First-principles data

| crystal | case | theory | remark | result |
|---|---|---|---|---|
| bare Ru(0001) surface | etch step CH3Cl(g) → CH3 (on 3 Ru) + Cl (on 3 Ru) (CH3Cl breaking its C-Cl bond), 1.01 nm² cell | transition-state theory on RPBE//r2SCAN+rVV10 | not checked against measurements | log10 of the rate of crossing the barrier in s⁻¹ (from the gas at 1 Torr, per free site, 25 °C) -14.2; log10 of the rate of crossing the barrier in s⁻¹ (from the gas at 1 Torr, per free site, 250 °C) -7.3; log10 of the rate of crossing the barrier in s⁻¹ (from the gas at 1 Torr, per free site, 600 °C) -3.5 |
| amorphous mixed oxide of indium, gallium and zinc in the atomic proportions 1:1:4 | O atom (neighbours Ga at 1.81 Å (which has 4 O), Zn at 1.94 Å (4 O), Ga at 1.98 Å (4 O); 2.94 Å from the defect) at an O vacancy (charge 0; the missing O was bonded to 1 In, 1 Ga and 2 Zn; nearest metals Ga at 1.6 Å, Zn at 1.7 Å, In at 2.4 Å, Zn at 2.6 Å and Zn at 3.3 Å), 1 eV broadening, energy scale calibrated to ZnO's measured peak | r2SCAN with half a core hole | not checked against measurements; a learned potential made the glass | peak cross-section of the O K-edge absorption (1st of 3 peaks) 0.67 Mb; peak cross-section of the O K-edge absorption (2nd of 3 peaks) 1.28 Mb; peak cross-section of the O K-edge absorption (3rd of 3 peaks) 0.45 Mb |
| InGaZnO4 with an amorphous structure | O atom (bonded to 2 In, 1 Ga and 1 Zn; 3.54 Å from the defect) at an O vacancy (charge 0; the missing O was bonded to 3 In and 1 Zn; nearest metals In at 1.3 Å, In at 2.1 Å, Zn at 2.2 Å, In at 2.9 Å and Ga at 3.0 Å) | r²SCAN | not checked against measurements; a learned potential made the glass; with the core hole its sign may differ | initial-state O 1s binding-energy shift (relative to its element's mean in the defect-free film) 0.52 eV; initial-state O 1s binding-energy shift (relative to the same atom without the defect) 0.04 eV |
| wz-Al0.75Sc0.25N:Ca,Hf with 8.33% Ca and 8.33% Hf as percentages of all cation sites | stress-free, one quasi-random Al28Sc12Hf4Ca4N48 cell | r2SCAN+rVV10 | this method missed its lab check | electromechanical coupling kt² 22.3 % |